Computed values

SevenNet-0 (machine-learned potential) gives cubic HfTaMo<sub>2</sub> (Fm-3m) (remark: without LO-TO splitting) a highest-frequency Γ mode without LO–TO splitting of 116 cm⁻¹.